DFT results

With DFT (PBEsol), we obtain for Mn5Fe4Ni (P4/mmm) an atomic volume of 10.9 Å³ per atom.